Calculated properties

Calculations on Be on Ga's site in wurtzite GaN [P63mc] (charge 0, spin 1/2, about C3v symmetry, nucleus: Ga with 4 N at 1.94 to 1.95 Å, 4.37 Å from the atom with the most spin, mean of 6 alike) with r2SCAN on HSE06 geometries yield a quadrupole coupling eQVzz/h of ⁶⁹Ga of 2.07 MHz and a net spin on the atom (in its Voronoi cell) of 0.001 electrons. Calculations on zinc on the gallium site next to aluminum on the gallium site (ZnGa–AlGa) in β-Ga2O3 (charge 0, spin 1/2, on the Ga site with 4 O at a mean 1.84 Å and the Ga site with 6 O at a mean 2.00 Å, about C1 symmetry, nucleus: Ga with 4 O at 1.83 to 1.86 Å, 3.22 Å from the atom with the most spin) with HSE06 hybrid DFT yield a quadrupole coupling eQVzz/h of ⁶⁹Ga of 18.6 MHz, a field-gradient asymmetry η of 0.89, a net spin on the atom (in its Voronoi cell) of -0.003 electrons, a net s spin on the atom (in its PAW sphere) of -0.001 electrons, a net p spin on the atom (in its PAW sphere) of -0.002 electrons and a net d spin on the atom (in its PAW sphere) of 0.001 electrons.